Crystal & Symmetry & Method & Average volume per atom [Å³/atom] \\
\hline
Sr2CuInO3Se & P4/nmm & DFT-PBEsol & 16.5 \\
CaZn$_2$Ag$_2$ intermetallic & #139 & optB88-vdW & 20.5 \\